Computed values

We ran ωB97M-V/SMD//B3LYP-D4 on aqueous Sn(OH)2F-OSn(OH)3 (before any attack on the bond shown by the dash) and found that its Sn–O(leaving group) Wiberg bond index is 0.71, its q_IAO(central Sn) is 2.08 e, its leaving O atom charge (IAO) is -1.02 e, its E(HOMO) is -11.564 eV and its lowest virtual orbital energy ε_L (possibly a diffuse state) is -0.750 eV.
When the first intermediate in the aqueous cleavage of the Sn-O bond of Sn(CH3)(OH)2-OSn(OH)2CH3 (a cluster model of a tin-oxo resist) by HO2⁻ (keeping its O-O bond) (3 further explicit waters, etchant at 1 mol/L, a path on which the metal first binds the new group; at this point: with the bond whole and a new group other than water on the metal) is calculated with ωB97M-V/SMD//B3LYP-D4, the Sn–O(leaving group) Wiberg bond index is 0.66, the q_IAO(central Sn) is 1.83 e and the leaving O atom charge (IAO) is -1.01 e.